DFT results

1. Ag3Cu2NiSn2 (space group R3m): PET-OMat-S (machine-learned potential) elastic constant C11 95.39 GPa, elastic constant C12 133.9 GPa, elastic constant C13 64.18 GPa, elastic constant C33 130.9 GPa, elastic constant C44 -37.94 GPa
2. ScPt2Zn (space group Fm-3m, No. 225): PBEsol (remark: doubtful: the cell is unstable against strain in DFT) elastic constant C11 120.1 GPa, elastic constant C12 191.6 GPa, elastic constant C44 74.22 GPa
3. Ti3Co2Cu2 (space group I4/mmm, No. 139): EAM (force field) elastic constant C11 122.5 GPa, elastic constant C12 122.5 GPa, elastic constant C13 112.2 GPa, elastic constant C33 146.8 GPa, elastic constant C44 79.32 GPa
4. Fe6O (space group P-31m, No. 162): PBEsol (remark: doubtful: the cell is unstable against strain in DFT) elastic constant C11 192.2 GPa, elastic constant C12 191.1 GPa, elastic constant C13 66.10 GPa, elastic constant C33 180.5 GPa, elastic constant C44 1.31 GPa